We ran r²SCAN on barium metasilicate [C2/c] and found that its theoretical bandgap is 5.20 eV.
When strontium gold silicide (Sr2AuSi3) [Fmmm] is calculated with r²SCAN, the elastic shear modulus is 52 GPa and the tensile modulus is 125 GPa.
When Sc5Pt2Au3Sn3Sb2 [Imm2] is calculated with HSE06, the theoretical bandgap is 0.51 eV.
We ran r²SCAN on Rh2Ir [I41/amd] and found that its bulk modulus B0 is 314 GPa.